RhBiS [P213]; PBEsol (remark: without LO-TO splitting); highest Γ-point phonon frequency: 311 cm⁻¹